DFT results

## As8Au4BaSr5Zn4 (C2/m)
SevenNet-0 (machine-learned potential) results
mean atomic volume: 25.1 Å³ per atom

## F3HK4 (Pm-3m)
PET-MAD-S 1.6 (machine-learned potential) results
polycrystalline P-wave velocity: 4.857 km s⁻¹
transverse sound velocity vt of the polycrystalline aggregate: 2.868 km s⁻¹
elastic-constant Debye temperature TD: 352.0 K

## thallium lithium manganese hydride (Tl2LiMnH6) (P-3m1), at a pressure of 4 GPa
PBEsol results
mean atomic volume: 10.1 Å³ per atom

## scandium hafnium nitride (Sc5HfN6) (C2/m), -1% strain applied along the [100] axis
PBEsol results
density of states N(E) averaged over approximately EF ± 0.4 eV: 0.121 states/eV per atom
strain energy per atom: 1.534 meV atom⁻¹
σ_uniaxial (tensile > 0): -4.221 GPa

## rubidium beryllium phosphide (RbBeP) (P63/mmc)
PBEsol results
E_f: -0.37 eV/atom

## Mg-Li compound MgLi8 (I4/mmm)
PET-OMAD-S (machine-learned potential) results
remark: doubtful: it relaxed to a cell whose proportions differ from the given one's by over 8%
single-crystal elastic constant C44: 14.20 GPa
ν (Hill average): 0.279
polycrystalline P-wave velocity: 6.115 km s⁻¹
transverse sound velocity vt of the polycrystalline aggregate: 3.384 km s⁻¹
elastic-constant Debye temperature TD: 412.7 K

## barium titanium tin oxide (Ba2TiSnO6) (Pmm2)
HSE06 results
theoretical direct band gap: 4.193 eV

## C4H11NO2 (P21/c), at a pressure of 1.5 GPa
r2SCAN+D4 results
hole effective mass mh* harmonically averaged over directions: 1.399 m0

## hafnium niobium carbide (Hf4NbC5) (I4/m)
SevenNet-l3i5 (machine-learned potential) results
single-crystal elastic constant C44: 152.2 GPa
ν (Hill average): 0.224
polycrystalline P-wave velocity: 6.423 km s⁻¹
transverse sound velocity vt of the polycrystalline aggregate: 3.833 km s⁻¹
elastic-constant Debye temperature TD: 547.2 K

## ordered PbS0.5Te0.5 (C2/m)
LDA results
mean atomic volume: 28.6 Å³ per atom

## Ru-Pt-Ag-Rh compound RuPt2AgRh4 (R-3m)
GAM results
remark: doubtful: it includes the strain energy of another functional's geometry
E_f: 0.28 eV/atom

## KAuCdTe2 (P2/c)
N12-SX results
theoretical Eg: 2.30 eV

## Hg4MgSeTe4 (Imm2)
LDA results
mean atomic volume: 31.4 Å³ per atom

## Se4Te2VW2 (P3m1), -3% (0001) biaxial strain
PBEsol results
density of states N(E) averaged over approximately EF ± 0.2 eV: 0.245 states/eV per atom
degree of spin polarisation around EF: -35.32 %
maximum atom-resolved spin moment: 0.889 μ_B

## InGa6As5P2 (Imm2)
PET-MAD-S 1.6 (machine-learned potential) results
E_f: -0.44 eV/atom

## ClPrSe (P4/nmm)
PBEsol results
mean atomic volume: 23.2 Å³ per atom

## AuSbSe (C2/m), at a pressure of 4 GPa
HSE06 results
density of states N(E) averaged over approximately EF ± 0.2 eV: 0.223 states/eV per atom

## B1 indium(III) phosphide, -1.5% (001) biaxial strain
r2SCAN-L results
density of states N(E) averaged over approximately EF ± 0.2 eV: 0.527 states/eV per atom
mean Fermi velocity ⟨vF⟩: 6.523 10⁵ m/s
strain energy per atom: 5.388 meV atom⁻¹
mean in-plane stress σ∥ (positive = tensile): -2.843 GPa

## Sc-Cu-Hg compound Sc3Cu2Hg (P4/mmm)
HSE12s results
theoretical Eg: 0.00 eV

## La2OsIrSi4 (Amm2)
SevenNet-0 (machine-learned potential) results
polycrystalline shear modulus in the Voigt-Reuss-Hill approximation: 37.78 GPa
isotropic Young's modulus in the Voigt–Reuss–Hill (VRH) scheme: 102.1 GPa
ν (Hill average): 0.351
polycrystalline P-wave velocity: 4.434 km s⁻¹
transverse sound velocity vt of the polycrystalline aggregate: 2.124 km s⁻¹
elastic-constant Debye temperature TD: 265.8 K

## BaSeP2O8 (C2/m)
HSE06 results
cell parameter a: 8.168 Å
cell length b: 5.227 Å
c-axis lattice parameter: 7.895 Å
density: 4.016 g/cm³
nearest-neighbor distance averaged over all atoms: 1.668 Å
lattice parameter β (conventional cell): 94.67 °

## CdHgP4Si2 (I-4)
PBEsol results
hole effective mass mh* harmonically averaged over directions: 0.243 m0

## ordered Cd0.75Hg0.25S (Amm2)
mBEEF results
mean atomic volume: 25.9 Å³ per atom

## Ag2SeTe2 (C2/m)
HSE03 results
theoretical Eg: 0.00 eV